When intact adsorbed XeF2 on hydroxylated m-HfO2(001) slab with 7.6 bridge-bonded OH per nm² of surface (adsorbate coverage of 0.95 per nm²) is calculated with r²SCAN on r²SCAN+rVV10 geometries (remark: at best metastable, as a reacted form is lower), the ΔE_vac relative to the adsorbate-free surface is -0.25 eV.